First-principles data

* Mo6PtSi [Pm-3]: PBEsol mass density 11.17 g cm⁻³, average nearest-neighbor distance 2.488 Å, cell parameter a 4.916 Å, average of the 12 shortest interatomic distances from the Si site 2.735 Å
* CaMgOS [Cm]: PBEsol (remark: doubtful: the cells may differ in a second way, such as a distortion that only some of them made, so their differences needn't come from the stated change) mass density 2.531 g cm⁻³, average nearest-neighbor distance 2.157 Å, cell parameter a 12.16 Å, lattice parameter b 7.519 Å, c-axis lattice parameter 8.806 Å, angle between the a and c axes of the conventional cell 132.8 °
* Bi2GeSe2Te2 [Imm2]: PBEsol mass density 7.067 g cm⁻³, average nearest-neighbor distance 2.763 Å, cell parameter a 5.844 Å, lattice parameter b 6.074 Å, c-axis lattice parameter 11.97 Å, average of the 6 shortest interatomic distances from the Bi site 3.027 Å
* AgIn2Ni [F-43m]: PBE mass density 8.778 g cm⁻³, average nearest-neighbor distance 2.898 Å, cell parameter a 6.693 Å, average of the 8 shortest interatomic distances from the In site 2.898 Å